Computed values

We ran PBE on an IrCoSi2(010) slab [Pmc2_1] (6.2 Å thick film) and found that its near-Fermi-level density of states (DOS, window half-width ≈ 0.2 eV) is 0.538 states/eV per atom.
We ran PBE on a C49 titanium disilicide(001) slab (8.9 Å thick film) (remark: doubtful) and found that its near-Fermi-level density of states (DOS, window half-width ≈ 0.2 eV) is 0.351 states/eV per atom.
When Janus PtSSe [P3m1] is calculated with PBE+D3(BJ) (remark: doubtful), the near-Fermi-level density of states (DOS, window half-width ≈ 0.2 eV) is 0.159 states/eV per atom.
When a TaNbC(11-20) slab [P3m1] (6.2 Å thick film) is calculated with PBE, the near-Fermi-level density of states (DOS, window half-width ≈ 0.2 eV) is 0.889 states/eV per atom.
We ran optB88-vdW on barium pernitride [C2/c] and found that its near-Fermi-level density of states (DOS, window half-width ≈ 0.2 eV) is 0.506 states/eV per atom.
When a (100) slab of tin (thickness t ≈ 12 Å) is calculated with PBEsol (remark: doubtful: the k-mesh, or the interpolation on it, may be too coarse), the near-Fermi-level density of states (DOS, window half-width ≈ 0.2 eV) is 0.456 states/eV per atom.
We ran LDA on the (100) surface of Ni4GeSi [Pmn21] (7.5 Å film) and found that its near-Fermi-level density of states (DOS, window half-width ≈ 0.2 eV) is 0.665 states/eV per atom.
When NiCuSi [F-43m] is calculated with r2SCAN, the near-Fermi-level density of states (DOS, window half-width ≈ 0.2 eV) is 0.462 states/eV per atom and the average vF is 8.537 10⁵ m/s.
When a zinc silicon phosphide(11-20) slab [P3m1] (5.6 Å thick film) is calculated with PBE+D3(BJ) (remark: doubtful), the near-Fermi-level density of states (DOS, window half-width ≈ 0.2 eV) is 0.309 states/eV per atom.
When a B2 LaHg(110) slab (5.5 Å thick film) is calculated with r2SCAN, the near-Fermi-level density of states (DOS, window half-width ≈ 0.2 eV) is 1.337 states/eV per atom.
We ran PBE on a LiFeP(100) slab [P4/nmm] (5.5 Å thick film) (remark: doubtful) and found that its near-Fermi-level density of states (DOS, window half-width ≈ 0.2 eV) is 0.916 states/eV per atom.
When a Fe2CoNi(010) slab [Cm] (6.3 Å thick film) is calculated with LDA, the near-Fermi-level density of states (DOS, window half-width ≈ 0.2 eV) is 1.122 states/eV per atom, the spin polarization P close to the Fermi level is -61.74 % and the largest single-site spin moment (m_max) is 2.991 μ_B.
We ran AM05 on a NiPt(11-20) slab [P-6m2] (5.4 Å thick film) and found that its near-Fermi-level density of states (DOS, window half-width ≈ 0.2 eV) is 1.942 states/eV per atom, its spin polarization P close to the Fermi level is -64.43 % and its largest single-site spin moment (m_max) is 0.858 μ_B.
We ran PBE on a (0001) slab of silver (roughly 7 Å in thickness, outermost Ag sites occupied by In) (remark: doubtful) and found that its near-Fermi-level density of states (DOS, window half-width ≈ 0.2 eV) is 0.297 states/eV per atom.
We ran LDA (VWN) on an alpha-molybdenum disilicide(001) slab (11.8 Å thick film) and found that its near-Fermi-level density of states (DOS, window half-width ≈ 0.2 eV) is 0.380 states/eV per atom.
We ran PBEsol on a MnCoSn(11-20) slab [P6_3/mmc] (4.3 Å thick film) and found that its near-Fermi-level density of states (DOS, window half-width ≈ 0.2 eV) is 0.871 states/eV per atom, its spin polarization P close to the Fermi level is -21.65 % and its largest single-site spin moment (m_max) is 3.063 μ_B.
We ran PBEsol on the (100) surface of CuSe2 [Pnnm] (12.7 Å film) and found that its near-Fermi-level density of states (DOS, window half-width ≈ 0.2 eV) is 0.514 states/eV per atom.
When an isolated sheet of titanium disulfide [P-3m1] (2 ML) is calculated with WC (remark: doubtful), the near-Fermi-level density of states (DOS, window half-width ≈ 0.2 eV) is 0.149 states/eV per atom.
We ran PBE on dhcp palladium and found that its near-Fermi-level density of states (DOS, window half-width ≈ 0.2 eV) is 2.131 states/eV per atom and its average vF is 2.368 10⁵ m/s.
We ran WC on a CuAl3(111) slab [Pm-3m] (4.5 Å thick film) (remark: doubtful) and found that its near-Fermi-level density of states (DOS, window half-width ≈ 0.2 eV) is 0.672 states/eV per atom.
When an InGaSb2(010) slab [Cm] (8.7 Å thick film) is calculated with PBE (remark: doubtful), the near-Fermi-level density of states (DOS, window half-width ≈ 0.2 eV) is 0.330 states/eV per atom.
We ran PBE on a CrMoCN(11-20) slab [P3m1] (5.6 Å thick film) (remark: doubtful) and found that its near-Fermi-level density of states (DOS, window half-width ≈ 0.2 eV) is 0.689 states/eV per atom.
When a (111) slab of AuBi2 (thickness t ≈ 8 Å) is calculated with r2SCAN+rVV10, the near-Fermi-level density of states (DOS, window half-width ≈ 0.2 eV) is 0.422 states/eV per atom.
When a (110) slab of tantalum monoboride (thickness t ≈ 11 Å) is calculated with PBEsol, the near-Fermi-level density of states (DOS, window half-width ≈ 0.2 eV) is 0.541 states/eV per atom.